- La2Au4GaSb [R-3m], +1.2% biaxial strain in the (10-10) plane: PW91 (remark: doubtful) average DOS within approximately ±0.2 eV of the Fermi level 0.390 states/eV per atom
- PbCd5S2Se4 [Cm], -0.75% uniaxial strain along [010]: PBEsol strain energy Es 0.239 meV per atom, applied uniaxial stress (σ > 0 for tension) -0.293 GPa